| Formula | Symmetry | Case | Method | Remark | Work function [eV] | measured |
|---|---|---|---|---|---|---|
| VIrO$_4$ (vanadium iridium oxide) | Cmmm | (100) face, d$_{slab}$ = 6.3 Å | DFT (LDA) | - | 6.36 | - |
| TiSi$_2$ (titanium silicide) | - | (001)-oriented slab, thickness: approx. 8 Å | DFT-PBE | - | 3.71 | - |
| Ga$_2$AlNAs$_2$(010) surface | Imm2 | d$_{slab}$ = 5.7 Å | optB88-vdW | - | 4.57 | - |
| TiMoTe$_4$ (titanium molybdenum telluride) | - | bismuth-for-titanium substitution (Bi$_{\mathrm{Ti}}$) in a sheet, 25% Bi doping | optB86b-vdW | - | 4.98 | - |
| ordered Ta$_{0.2}$Nb$_{0.8}$Ru(100) surface | C2/m | d$_{slab}$ = 6.6 Å | DFT-PBEsol | - | 4.23 | - |
| HfSeTe | P3m1 | 2D slab, 2 ML | DFT (LDA) | doubtful | 5.12 | - |
| ordered Ti$_{0.5}$Zr$_{0.5}$N(110) surface | P4/mmm | d$_{slab}$ = 6.6 Å | DFT-r2SCAN | - | 2.28 | - |
| SnCuO2 | P4mm | sheet, 3 layers | optB86b-vdW+U | doubtful | 5.44 | - |
| epsilon-Ti2N | P42/mnm | (100) surface, 14.9 Å film | DFT-PBE | - | 3.28 | - |
| Cd | Fm-3m | (001) surface, 6.8 Å film | DFT-PBE | - | 3.95 | Cd (hcp, P63/mmc): work function = 4.2 eV |
| Co-Cu compound Co$_2$Cu | P-3m1 | (10-10) face, d$_{slab}$ = 8.5 Å | DFT-PBEsol | - | 4.60 | - |
| TiZrNTe$_2$ | R3m | 2D slab, 1-layer-thick film | DFT-r2SCAN | doubtful | 4.47 | - |